r2SCAN+rVV10 gives the etch step (*NH)SiF3 + HF(g) → *NH2 + SiF4(g) (HF breaking the last Si-N back bond) on α-cristobalite SiO₂(101) surface with 4.9 single silanols/nm² (1.63 nm² supercell) (remark: not checked against measurements; the reference surface relaxed to a lower form) an adsorption energy before reaction (negative if bound) of -0.65 eV, a reaction energy (from the separated reactants to the separated products) of -0.40 eV, a reaction energy (from the separated reactants to the separated products, at the best site found) of -0.55 eV, a reaction energy (from the separated reactants to the adsorbed products, before desorption) of -0.78 eV and a desorption energy of the gaseous product of 0.38 eV.